DFT results

Hf3V7MnAl (P3m1) by r²SCAN (remark: the magnetic order is undecided) → net moment 0.19 μB/atom